First-principles data

Crystal, Space group, Case, Theory, Remark, Result
Ga3AlSb2As2, No. 25, "m/n superlattice, m = 2, n = 2", GGA-PBEsol, -, volume 26 Å³/atom
WSTe, -, "sheet, two layers, turned 180°, S over a hollow", PBE+D3(BJ), doubtful, electron affinity 3.0 eV